compound, space group, method, result
orthorhombic NbNiP, "Pnma, No. 62", r²SCAN, Nb 4d orbital occupancy per atom 4.5; centroid of the occupied Nb 4d PDOS (E_F = 0) -3.36 eV; Ni 3d orbital occupancy per atom 8.8; centroid of the occupied Ni 3d PDOS (E_F = 0) -2.81 eV; P 3p orbital occupancy per atom 3.7; centroid of the occupied P 3p PDOS (E_F = 0) -5.75 eV
orthorhombic ScFeB4, "Pbam, No. 55", r²SCAN, V_zz(Sc) -1.00 ×10²¹ V/m²; EFG asymmetry parameter η at the Sc site 0.26; absolute value of eQV_zz/h at the scandium nucleus 5.33 MHz; highest Sc NQR frequency 1.13 MHz; V_zz(Fe) 3.16 ×10²¹ V/m²; EFG asymmetry parameter η at the Fe site 0.38
cubic AgRh2S4, "Fd-3m, No. 227", r²SCAN, elastic constant C11 133 GPa; elastic constant C12 94.8 GPa; elastic constant C44 16.1 GPa
orthorhombic RbScCl4, "Pbcn, No. 60", r²SCAN+rVV10, absolute value of eQV_zz/h at the scandium nucleus 7.88 MHz; highest Sc NQR frequency 1.68 MHz
cubic Cs2CaPuCl6, "Fm-3m, No. 225", r²SCAN+U, mean atomic volume 33.9 A^3/atom
orthorhombic C6H3OP, "Pnma, No. 62", r²SCAN+rVV10, O 2p orbital occupancy per atom 4.9; mean energy of the filled oxygen 2p states measured from the valence band edge -2.05 eV
monoclinic Mo6FeNi3N2, "P21, No. 4", r²SCAN, on-site magnetic moment m_Fe 2.81 Bohr magnetons
TiNbCu2Sn4, P4mm, r²SCAN, average Bader charge of Ti 1.22 e; average Bader charge of Nb 0.81 e; average Bader charge of Cu -0.28 e; average Bader charge of Sn -0.37 e
tetragonal Y2Zn2In, "P4/mbm, No. 127", r²SCAN, mean atomic volume 22.7 A^3/atom
tetragonal CoRh9Ir2, "P4/mmm, No. 123", r²SCAN, distance between the nearest cobalt and rhodium atoms 2.65 Å; distance between nearest rhodium atoms 2.65 Å; distance between the nearest rhodium and iridium atoms 2.68 Å
orthorhombic ordered YAs0.75P0.25, "Cmmm, No. 65", r²SCAN, Y 4d contribution to N(E_F) in states per eV per Y atom 0.075; As 4s contribution to N(E_F) in states per eV per As atom 0.00; As 4p contribution to N(E_F) in states per eV per As atom 0.074; P 3p contribution to N(E_F) in states per eV per P atom 0.063
monoclinic La2MnTiS6, "P21/c, No. 14", HSE06, calculated smallest valence-to-conduction band separation at the same k-point 1.81 eV
monoclinic LiTl2PaS4, "P2/m, No. 10", r²SCAN+rVV10, effective electron mass at 8° to the [101] direction 1.3 mₑ; electron effective mass along [010] 3.7 mₑ; effective electron mass at 18° to the [10−1] direction 3.9 mₑ
hexagonal La2Ir2Te, "P63/mmc, No. 194", r²SCAN+rVV10, mean atomic volume 27.3 A^3/atom
TbNiIn, P-62m, r²SCAN, interband ε_2 at 3 eV 15; interband ε_2 at 5 eV 5.9
monoclinic Ca3LuTi4O12, "Pm, No. 6", HSE06, calculated E_g (one spin channel) 4.59 eV
LaYAu4, P4/mmm, r²SCAN, electronic density of states at the Fermi level N(E_F) 0.45 per eV per atom
cubic NiPdAuIn, "F-43m, No. 216", r²SCAN, plasma frequency 6.57 eV; root-mean-square Fermi velocity 7.40 ×10⁵ m/s; ρλ 8.54 ×10⁻¹⁶ Ω m²
Ti5Sn2N3, R-3m, r²SCAN, interband ε_2 at 3 eV 10; interband ε_2 at 5 eV 9.7
tetragonal SrCoCl4, "I41/a, No. 88", r²SCAN+U+rVV10 shifted to the HSE06 gap, n_o(589 nm) 1.79; refractive index along the c axis at 589 nm 1.77
orthorhombic BaFe2OS2, "Pmmn, No. 59", HSE06, calculated band gap 2.49 eV
monoclinic CdZn2S3, "Cc, No. 9", HSE06, calculated band gap 2.82 eV
rhombohedral Th3NpN6, "R-3, No. 148", r²SCAN shifted to the HSE06 gap, n_o(589 nm) 3.00; refractive index along the c axis at 589 nm 2.89
CaPa2S6, P-31m, r²SCAN+rVV10, Pa 6d orbital occupancy per atom 2.7; Pa 5f orbital occupancy per atom 1.6; mean energy of the filled protactinium 5f states measured from the valence band edge -1.02 eV; S 3p orbital occupancy per atom 4.5; mean energy of the filled sulfur 3p states measured from the valence band edge -1.54 eV